Calculated properties

formula & space group & theory & shear modulus [GPa] & Young's modulus [GPa] \\
\hline
Bi1 Li1 Pd4 & C2/m, No. 12 & DFT-r2SCAN & 29 & 81 \\